Calculated properties

Compound & Space group & System & Functional & Remark & Result \\
\hline
4H-SiC & P6$_{3}$mc, hexagonal & (P$_\text{C}$–Be$_\text{Si}$) defect complex, in its lowest form at each charge & HSE06 & the spin is unsure; not checked against measurements & lowest principal value of the elastic dipole (positive if it expands the crystal) (charge +1, Fermi level at the valence band top) -1.2 eV; middle principal value of the elastic dipole (positive if it expands the crystal) (charge +1, Fermi level at the valence band top) 13.2 eV; highest principal value of the elastic dipole (positive if it expands the crystal) (charge +1, Fermi level at the valence band top) 16.0 eV \\
wurtzite GaN & - & (V$_\text{N}$–Fe$_\text{Ga}$) defect complex, in its lowest form at each charge & HSE06 & not checked against measurements & lowest principal value of the elastic dipole (positive if it expands the crystal) (charge 0) -3.7 eV; middle principal value of the elastic dipole (positive if it expands the crystal) (charge 0) -1.4 eV; highest principal value of the elastic dipole (positive if it expands the crystal) (charge 0) -1.1 eV \\
α-Al$_{2}$O$_{3}$ & - & (Zr$_\text{Al}$–Hf$_\text{Al}$) defect complex, in its lowest form at each charge & r²SCAN & the supercell may bias an open shell's anisotropy; not checked against measurements & lowest principal value of the elastic dipole (positive if it expands the crystal) (charge +1, Fermi level at the valence band top) 32.2 eV; middle principal value of the elastic dipole (positive if it expands the crystal) (charge +1, Fermi level at the valence band top) 36.3 eV; highest principal value of the elastic dipole (positive if it expands the crystal) (charge +1, Fermi level at the valence band top) 36.3 eV \\